DFT results

compound  symmetry  system  functional  remark  result
TlMn$_2$Cl$_6$  P$\bar{3}$1m, trigonal  temperature: 300  Boltzmann equation in r2SCAN+U+rVV10  without scattering by spins  average lattice thermal conductivity at 300 K (dispersion-corrected r2SCAN+U) 0.544 W/(m·K); r2SCAN+U BTE phonon thermal conductivity κ$_{ph}$ in the direction of poorest heat conduction at 300 K 0.31 W/(m·K); ratio of maximum to minimum directional lattice thermal conductivity at 300 K from the Boltzmann transport equation with r2SCAN+U 2.16
alpha-MgSO$_4$  -  temperature: 300  Boltzmann equation in r2SCAN+U+rVV10  -  average lattice thermal conductivity at 300 K (dispersion-corrected r2SCAN+U) 10.71 W/(m·K); r2SCAN+U BTE phonon thermal conductivity κ$_{ph}$ in the direction of poorest heat conduction at 300 K 8.58 W/(m·K); ratio of maximum to minimum directional lattice thermal conductivity at 300 K from the Boltzmann transport equation with r2SCAN+U 1.71; mean fractional linewidth ⟨Γ/ω⟩ at T = 300 K from the r2SCAN+U phonon Boltzmann equation 1.37 %; κ$_C$/(κ$_P$ + κ$_C$) at T = 300 K (r2SCAN+U phonon BTE) 2.69 %